CrGeO6Ru in No. 102 by r2SCAN+U -> minimum germanium–oxygen bond distance d_min 1.87 angstrom, minimum ruthenium–oxygen bond distance d_min 1.93 angstrom, minimum chromium–oxygen bond distance d_min 1.94 angstrom
Fe4YZn in No. 216 by r²SCAN -> nearest-neighbour Fe–Fe distance 2.50 angstrom, minimum iron–zinc bond distance d_min 2.94 angstrom, minimum yttrium–iron bond distance d_min 2.94 angstrom